Relaxed structures from a DFT study of interstitial Na at the Zn core of the 30° Shockley partial in ZnTe (F-43m)

They can include metastable forms and reference structures, such as a clean host or a free molecule. Learned potentials proposed many of the starting structures, and made any amorphous part.

The defect in the dipole's cell (NaTe288Zn288, charge -3), relaxed in r2SCAN:
577
Lattice="23.1802 -21.2111 1.0321 21.8721 21.2111 -1.1864 0 0 17.2967" pbc="T T T"
Zn 29.395 11.068 -0.534
Te 29.39 13.696 -0.488
Te 16.931 6.58 -0.397
Te 24.458 6.611 -0.374
Zn 19.43 7.464 -0.363
Zn 26.946 7.507 -0.445
Te 19.417 10.117 -0.38
Te 26.912 10.151 -0.442
Zn 14.387 10.996 -0.449
Zn 21.915 11.009 -0.38
Te 14.418 13.655 -0.423
Zn 24.426 14.559 -0.378
Te 21.928 13.658 -0.341
Zn 16.928 14.532 -0.344
Te 24.467 17.204 -0.295
Zn 19.503 18.087 -0.233
Zn 14.733 0.342 -0.01
Zn 27.431 -3.093 0.104
Te 17.421 -3.991 0.165
Te 32.605 -3.865 0.216
Zn 32.578 -6.536 0.341
Te 15.005 -7.525 0.359
Zn 12.474 -3.085 0.356
Zn 33.208 0.727 0.427
Zn 10.018 -6.634 0.595
Te 10.001 -4.026 0.648
Zn 35.165 -3.076 0.71
Te 40.175 -4.029 0.788
Zn 5.093 -3.088 0.82
Te 42.843 -0.467 0.942
Te 5.192 -0.439 0.94
Zn 40.366 0.431 1.016
Zn 2.747 0.46 1.048
Te 35.48 -0.479 1.209
Te 40.539 3.083 1.22
Zn 5.515 3.98 1.284
Zn 35.649 4.035 1.374
Te 35.67 6.672 1.428
Zn 8.108 7.481 1.478
Te 10.687 2.976 1.562
Te 33.164 3.238 1.564
Zn 30.655 7.587 1.593
Te 30.645 10.213 1.618
Zn 13.17 3.903 1.71
Zn 28.266 3.98 1.744
Te 13.151 6.576 1.664
Te 28.195 6.631 1.711
Te 15.653 10.113 1.723
Zn 25.664 11.029 1.731
Zn 28.156 14.583 1.69
Te 20.704 6.599 1.807
Zn 15.655 7.453 1.75
Zn 23.198 7.485 1.789
Te 23.17 10.133 1.779
Zn 18.156 10.995 1.779
Te 18.182 13.647 1.815
Te 25.664 13.672 1.772
Zn 20.682 14.543 1.828
Te 31.015 -0.402 1.893
Te 18.285 3.066 1.863
Te 25.787 3.085 1.858
Zn 20.773 3.948 1.878
Te 20.74 17.192 1.915
Zn 23.241 18.103 1.882
Zn 11.168 0.301 1.98
Zn 25.924 0.439 2.001
Te 23.462 -0.462 2.058
Zn 18.496 0.423 2.076
Zn 23.651 -3.104 2.237
Te 16.046 -0.476 2.157
Te 26.156 -18.101 2.3
Zn 21.163 -17.225 2.339
Te 21.164 -3.988 2.263
Te 28.739 -3.955 2.294
Zn 16.165 -3.113 2.332
Zn 31.244 -3.024 2.305
Te 21.245 -14.575 2.407
Te 28.756 -14.571 2.405
Zn 23.748 -13.685 2.382
Te 23.775 -11.033 2.398
Zn 18.772 -10.156 2.441
Zn 26.281 -10.148 2.41
Te 18.745 -7.515 2.412
Te 26.274 -7.495 2.366
Zn 21.233 -6.631 2.357
Zn 28.784 -6.609 2.409
Zn 16.284 -13.677 2.498
Te 31.304 -11.058 2.495
Te 16.283 -11.039 2.525
Te 33.826 -7.491 2.534
Zn 13.754 -6.656 2.537
Te 13.714 -4.036 2.486
Zn 33.811 -10.164 2.596
Zn 11.281 -10.157 2.689
Te 11.266 -7.533 2.731
Zn 36.35 -6.662 2.774
Te 36.408 -4.012 2.881
Zn 8.808 -3.101 2.853
Te 6.306 -3.997 2.956
Zn 38.933 -3.14 2.964
Te 8.862 -0.475 3.088
Zn 44.088 0.447 3.11
Zn 6.443 0.485 3.095
Te 1.498 -0.452 3.195
Te 39.174 -0.49 3.196
Zn 36.724 0.417 3.387
Zn 39.32 3.982 3.403
Te 6.777 3.114 3.45
Te 36.835 3.089 3.529
Zn 9.366 3.928 3.637
Zn 34.426 7.548 3.608
Na 33.174 0.869 3.706
Zn 31.92 4.136 3.738
Te 9.353 6.597 3.665
Te 31.911 6.747 3.741
Zn 11.873 7.453 3.807
Te 11.881 10.131 3.751
Zn 29.393 11.072 3.795
Te 29.389 13.699 3.839
Te 14.505 3.049 3.928
Te 29.497 3.104 3.913
Te 16.934 6.591 3.93
Zn 26.948 7.501 3.884
Te 19.416 10.122 3.945
Te 26.913 10.147 3.884
Zn 14.393 10.993 3.88
Zn 21.915 11.012 3.945
Te 14.426 13.649 3.906
Zn 24.424 14.562 3.946
Zn 29.626 0.441 3.994
Zn 16.996 3.936 4.007
Zn 24.537 3.963 4.019
Te 24.458 6.611 3.952
Zn 19.433 7.47 3.963
Te 21.927 13.661 3.983
Zn 16.934 14.528 3.983
Te 24.465 17.207 4.026
Te 22.053 3.075 4.053
Zn 19.51 18.083 4.093
Te 27.173 -0.459 4.169
Zn 22.227 0.431 4.216
Te 12.354 -0.5 4.308
Te 19.762 -0.462 4.251
Zn 14.786 0.422 4.307
Te 24.929 -3.981 4.416
Zn 19.902 -3.105 4.419
Zn 27.432 -3.097 4.426
Te 22.403 -18.112 4.491
Zn 24.916 -17.215 4.469
Te 24.998 -14.562 4.54
Te 22.497 -7.509 4.523
Zn 24.996 -6.628 4.516
Te 17.431 -3.999 4.494
Te 32.599 -3.88 4.544
Te 17.51 -14.58 4.65
Zn 20.002 -13.692 4.579
Zn 27.516 -13.686 4.569
Te 20.02 -11.043 4.598
Te 27.543 -11.026 4.578
Zn 22.516 -10.157 4.559
Zn 30.061 -10.153 4.649
Te 30.068 -7.484 4.59
Zn 17.488 -6.636 4.579
Zn 12.455 -3.11 4.637
Zn 15.031 -10.166 4.701
Te 15.01 -7.535 4.689
Zn 32.577 -6.552 4.666
Te 12.536 -11.029 4.834
Zn 10.022 -6.65 4.915
Te 10.003 -4.034 4.986
Zn 35.148 -3.064 5.037
Te 40.183 -4.034 5.116
Zn 5.093 -3.089 5.138
Te 5.194 -0.44 5.248
Te 42.871 -0.472 5.273
Zn 10.048 0.304 5.408
Zn 40.41 0.435 5.358
Zn 2.746 0.461 5.365
Te 35.323 -0.436 5.492
Te 40.549 3.086 5.55
Zn 5.529 3.976 5.624
Zn 35.629 4.038 5.715
Te 10.584 2.97 5.805
Te 35.664 6.674 5.756
Zn 8.116 7.465 5.836
Te 33.14 3.243 5.886
Zn 30.659 7.58 5.924
Te 30.646 10.208 5.941
Zn 13.135 3.822 6.044
Te 13.126 6.524 5.99
Te 28.199 6.623 6.039
Zn 28.147 14.579 6.018
Zn 28.278 3.97 6.104
Te 20.705 6.6 6.13
Zn 15.63 7.429 6.078
Zn 23.198 7.485 6.114
Te 15.645 10.095 6.051
Te 23.168 10.132 6.102
Zn 18.149 10.987 6.106
Zn 25.662 11.026 6.054
Te 18.179 13.642 6.145
Te 25.658 13.668 6.095
Te 30.861 -0.446 6.18
Te 18.291 3.067 6.191
Te 25.795 3.082 6.186
Zn 20.776 3.95 6.202
Zn 20.68 14.54 6.155
Te 20.74 17.19 6.245
Zn 23.243 18.102 6.209
Zn 25.964 0.437 6.343
Te 23.487 -0.457 6.389
Zn 18.496 0.422 6.393
Te 16.047 -0.47 6.473
Te 26.163 -18.101 6.623
Te 21.169 -3.985 6.59
Te 28.725 -3.969 6.619
Zn 16.152 -3.111 6.642
Zn 23.657 -3.101 6.564
Zn 31.23 -3.043 6.63
Zn 21.168 -17.222 6.666
Te 21.247 -14.573 6.731
Te 28.76 -14.573 6.737
Zn 23.749 -13.685 6.705
Te 23.773 -11.033 6.721
Zn 26.279 -10.151 6.733
Te 18.748 -7.515 6.74
Te 26.268 -7.5 6.689
Zn 21.236 -6.629 6.682
Zn 28.776 -6.617 6.732
Zn 16.283 -13.679 6.828
Te 31.306 -11.066 6.831
Zn 18.773 -10.156 6.767
Te 13.698 -4.02 6.801
Te 16.284 -11.041 6.852
Zn 33.808 -10.16 6.925
Te 33.826 -7.488 6.862
Zn 13.751 -6.639 6.851
Zn 11.281 -10.154 7.014
Zn 33.145 0.722 6.969
Te 11.266 -7.529 7.058
Zn 36.35 -6.656 7.091
Te 36.414 -4.007 7.19
Zn 8.769 -3.063 7.158
Te 6.289 -4.007 7.28
Zn 38.937 -3.128 7.282
Zn 6.483 0.397 7.415
Zn 44.097 0.446 7.448
Te 1.509 -0.453 7.523
Te 8.876 -0.507 7.545
Te 39.15 -0.479 7.489
Zn 36.676 0.406 7.671
Zn 39.3 3.974 7.727
Te 6.762 3.062 7.786
Te 36.821 3.077 7.848
Zn 34.419 7.553 7.937
Zn 9.351 3.798 7.982
Te 9.362 6.518 8.006
Zn 31.956 4.12 8.11
Te 31.912 6.74 8.069
Zn 11.862 7.441 8.125
Te 11.877 10.121 8.072
Zn 29.395 11.068 8.119
Te 29.529 3.076 8.249
Zn 26.947 7.505 8.205
Te 26.912 10.149 8.206
Zn 14.387 10.996 8.201
Te 14.417 13.655 8.23
Te 29.39 13.695 8.161
Te 14.49 3.01 8.256
Zn 16.97 3.921 8.324
Zn 24.532 3.963 8.34
Te 16.931 6.58 8.251
Te 24.458 6.611 8.274
Zn 19.43 7.464 8.286
Te 19.416 10.117 8.269
Zn 21.915 11.009 8.269
Te 21.928 13.658 8.308
Zn 16.926 14.535 8.307
Zn 24.425 14.56 8.271
Zn 29.702 0.398 8.414
Te 22.049 3.074 8.376
Te 24.467 17.204 8.354
Zn 19.499 18.088 8.418
Te 12.337 -0.555 8.506
Te 27.208 -0.453 8.52
Zn 22.219 0.43 8.531
Te 19.753 -0.461 8.573
Zn 14.732 0.342 8.638
Te 24.933 -3.981 8.742
Zn 19.895 -3.104 8.741
Te 22.406 -18.113 8.817
Zn 24.918 -17.215 8.791
Te 22.5 -7.51 8.848
Zn 24.998 -6.627 8.842
Te 17.421 -3.991 8.813
Zn 27.434 -3.09 8.756
Te 24.996 -14.561 8.864
Zn 20.001 -13.694 8.903
Zn 27.511 -13.679 8.891
Te 20.021 -11.045 8.923
Te 27.542 -11.02 8.901
Zn 22.517 -10.157 8.884
Te 30.07 -7.471 8.913
Zn 17.484 -6.629 8.902
Te 32.608 -3.86 8.865
Te 17.51 -14.586 8.975
Zn 15.03 -10.157 9.023
Zn 30.059 -10.136 8.969
Te 15.005 -7.526 9.007
Zn 32.579 -6.53 8.991
Zn 12.474 -3.085 9.004
Te 12.537 -11.025 9.157
Zn 10.018 -6.635 9.244
Te 10.001 -4.026 9.296
Zn 33.225 0.709 9.313
Te 40.171 -4.025 9.443
Zn 35.172 -3.083 9.36
Zn 5.093 -3.087 9.469
Te 42.839 -0.466 9.594
Te 5.191 -0.439 9.588
Zn 40.36 0.429 9.682
Zn 2.747 0.46 9.698
Te 35.514 -0.496 9.851
Te 40.54 3.083 9.872
Zn 5.515 3.98 9.932
Zn 35.637 4.046 10.033
Te 35.67 6.681 10.078
Zn 8.107 7.482 10.126
Te 10.687 2.975 10.21
Te 33.177 3.22 10.232
Zn 30.662 7.579 10.247
Te 13.151 6.576 10.313
Te 30.646 10.207 10.266
Zn 28.156 14.583 10.339
Zn 13.169 3.903 10.359
Zn 28.267 3.977 10.389
Te 28.198 6.629 10.357
Zn 15.655 7.454 10.399
Zn 23.199 7.484 10.438
Te 15.653 10.114 10.373
Te 23.17 10.133 10.427
Zn 18.156 10.997 10.428
Zn 25.665 11.028 10.379
Te 25.664 13.672 10.42
Te 18.285 3.066 10.511
Te 25.787 3.082 10.503
Zn 20.773 3.948 10.526
Te 20.704 6.599 10.455
Te 18.181 13.649 10.464
Zn 20.682 14.544 10.476
Zn 23.239 18.103 10.53
Te 31.066 -0.378 10.571
Zn 11.168 0.301 10.628
Te 20.738 17.192 10.564
Te 23.469 -0.46 10.706
Zn 18.495 0.423 10.725
Zn 25.936 0.436 10.652
Te 16.046 -0.476 10.806
Te 26.156 -18.101 10.948
Te 21.165 -3.987 10.911
Te 28.748 -3.946 10.941
Zn 23.653 -3.103 10.885
Zn 21.162 -17.225 10.989
Zn 23.749 -13.684 11.031
Te 23.777 -11.031 11.046
Te 26.277 -7.492 11.014
Zn 21.234 -6.63 11.005
Zn 16.165 -3.113 10.98
Zn 31.252 -2.993 10.953
Te 21.246 -14.574 11.056
Te 28.755 -14.57 11.053
Zn 16.285 -13.674 11.15
Te 31.304 -11.057 11.143
Zn 18.772 -10.154 11.089
Zn 26.283 -10.145 11.058
Te 18.746 -7.513 11.06
Zn 28.787 -6.599 11.058
Te 13.714 -4.037 11.134
Te 16.284 -11.036 11.174
Zn 33.81 -10.161 11.245
Te 33.824 -7.489 11.184
Zn 13.754 -6.656 11.185
Zn 11.281 -10.159 11.338
Te 11.266 -7.534 11.379
Zn 36.347 -6.657 11.427
Te 36.401 -4.011 11.54
Zn 8.808 -3.102 11.502
Te 6.306 -3.997 11.605
Zn 38.921 -3.124 11.616
Te 8.862 -0.475 11.736
Zn 6.444 0.485 11.743
Te 1.496 -0.452 11.844
Zn 44.086 0.446 11.762
Te 39.139 -0.475 11.852
Zn 36.668 0.45 12.04
Te 6.777 3.115 12.098
Zn 39.312 3.983 12.054
Te 36.832 3.107 12.181
Zn 9.366 3.928 12.285
Te 9.353 6.597 12.313
Zn 34.415 7.545 12.26
Zn 31.928 4.086 12.379
Te 31.912 6.719 12.388
Te 11.881 10.132 12.399
Zn 29.395 11.069 12.442
Zn 11.873 7.454 12.455
Zn 26.949 7.5 12.529
Te 26.914 10.147 12.531
Zn 14.392 10.996 12.53
Te 29.39 13.697 12.487
Zn 29.676 0.468 12.639
Te 14.505 3.049 12.576
Te 29.49 3.114 12.562
Te 16.935 6.59 12.578
Te 24.46 6.61 12.599
Zn 19.433 7.47 12.612
Te 19.417 10.122 12.592
Zn 21.915 11.012 12.593
Te 14.424 13.651 12.557
Te 21.927 13.66 12.631
Zn 16.932 14.532 12.631
Zn 24.425 14.562 12.593
Te 22.053 3.075 12.7
Zn 16.996 3.936 12.655
Zn 24.537 3.962 12.664
Te 24.465 17.206 12.674
Zn 19.506 18.085 12.742
Te 27.202 -0.447 12.811
Te 19.764 -0.462 12.898
Zn 22.229 0.43 12.861
Te 12.354 -0.5 12.956
Zn 14.786 0.422 12.956
Te 22.403 -18.112 13.14
Zn 24.916 -17.215 13.118
Te 17.431 -3.999 13.142
Te 24.933 -3.977 13.063
Zn 19.902 -3.105 13.066
Zn 27.435 -3.084 13.069
Te 24.998 -14.562 13.189
Zn 20.002 -13.69 13.227
Zn 27.516 -13.686 13.218
Te 20.021 -11.041 13.246
Te 27.542 -11.026 13.227
Zn 22.517 -10.155 13.207
Te 22.499 -7.507 13.171
Te 30.067 -7.483 13.238
Zn 17.488 -6.636 13.227
Zn 24.998 -6.624 13.163
Te 32.595 -3.877 13.191
Te 17.512 -14.578 13.299
Zn 15.029 -10.166 13.35
Zn 30.061 -10.151 13.297
Te 15.009 -7.536 13.337
Zn 32.575 -6.542 13.315
Zn 12.455 -3.111 13.286
Te 12.535 -11.031 13.483
Zn 10.022 -6.651 13.564
Te 10.003 -4.035 13.635
Zn 35.133 -3.029 13.688
Te 40.18 -4.03 13.762
Zn 5.093 -3.089 13.786
Te 42.862 -0.471 13.921
Te 5.195 -0.44 13.896
Zn 40.396 0.431 14.003
Zn 2.747 0.461 14.012
Te 35.267 -0.407 14.11
Zn 10.048 0.304 14.056
Te 40.547 3.084 14.198
Zn 5.529 3.976 14.273
Zn 35.614 4.034 14.367
Te 35.662 6.673 14.405
Te 10.585 2.97 14.453
Te 33.134 3.234 14.519
Zn 8.116 7.466 14.484
Te 13.126 6.524 14.638
Zn 30.666 7.575 14.562
Te 30.648 10.205 14.588
Zn 13.135 3.822 14.692
Zn 28.27 3.978 14.742
Te 28.2 6.63 14.687
Zn 15.631 7.429 14.727
Te 15.645 10.095 14.699
Zn 25.662 11.025 14.701
Te 25.658 13.667 14.743
Zn 28.147 14.578 14.665
Te 30.831 -0.464 14.831
Te 18.291 3.067 14.839
Te 25.792 3.082 14.834
Zn 20.777 3.95 14.85
Te 20.706 6.6 14.778
Zn 23.199 7.485 14.761
Te 23.169 10.132 14.75
Zn 18.149 10.987 14.753
Te 18.18 13.641 14.79
Zn 20.681 14.54 14.802
Te 20.741 17.189 14.891
Zn 23.244 18.101 14.856
Te 23.49 -0.457 15.034
Zn 18.496 0.422 15.04
Zn 25.969 0.435 14.975
Te 16.048 -0.47 15.121
Te 21.17 -3.985 15.238
Zn 23.657 -3.1 15.21
Te 26.164 -18.101 15.271
Zn 21.165 -17.224 15.315
Te 26.265 -7.503 15.337
Zn 21.236 -6.629 15.33
Te 28.716 -3.976 15.265
Zn 16.152 -3.111 15.29
Zn 31.22 -3.051 15.274
Te 21.246 -14.574 15.38
Te 28.76 -14.573 15.385
Zn 23.747 -13.686 15.354
Te 23.772 -11.035 15.369
Zn 18.772 -10.156 15.415
Zn 26.277 -10.153 15.381
Te 18.748 -7.514 15.388
Zn 28.772 -6.621 15.379
Te 13.699 -4.02 15.449
Zn 33.125 0.711 15.38
Zn 16.279 -13.68 15.475
Te 31.307 -11.066 15.478
Te 16.284 -11.041 15.501
Te 33.826 -7.486 15.509
Zn 13.751 -6.639 15.499
Zn 33.808 -10.158 15.572
Zn 11.281 -10.155 15.662
Te 11.266 -7.529 15.707
Zn 36.347 -6.644 15.739
Te 36.407 -3.994 15.835
Zn 8.769 -3.063 15.806
Te 6.289 -4.007 15.928
Zn 38.934 -3.126 15.929
Te 39.134 -0.478 16.14
Zn 6.483 0.397 16.063
Zn 44.098 0.445 16.091
Te 1.509 -0.453 16.169
Te 8.876 -0.507 16.194
Zn 36.637 0.372 16.264
Te 6.762 3.062 16.434
Zn 39.29 3.968 16.371
Te 36.816 3.058 16.49
Zn 9.352 3.798 16.63
Zn 34.42 7.553 16.582
Zn 31.954 4.127 16.691
Te 9.362 6.518 16.654
Te 31.91 6.747 16.721
Te 11.877 10.121 16.72
Zn 11.862 7.441 16.773
Te 14.49 3.01 16.904
Te 29.525 3.095 16.894
Zn 29.665 0.429 17.005
Te 22.049 3.075 17.025
Zn 16.97 3.921 16.972
Zn 24.531 3.963 16.987
Te 12.337 -0.555 17.154
Te 19.753 -0.461 17.22
Te 27.194 -0.454 17.17
Zn 22.219 0.43 17.175
Zn 24.918 -17.215 17.439
Te 24.93 -3.982 17.39
Zn 19.896 -3.104 17.388
Te 22.406 -18.113 17.464
Te 24.996 -14.562 17.512
Zn 27.511 -13.68 17.539
Te 27.542 -11.021 17.549
Zn 22.515 -10.159 17.532
Te 22.498 -7.511 17.496
Zn 24.996 -6.629 17.49
Te 17.507 -14.59 17.621
Zn 19.998 -13.697 17.551
Te 20.019 -11.047 17.57
Zn 30.058 -10.138 17.617
Te 30.068 -7.474 17.56
Zn 17.484 -6.629 17.55
Zn 15.03 -10.157 17.671
Te 12.537 -11.025 17.807
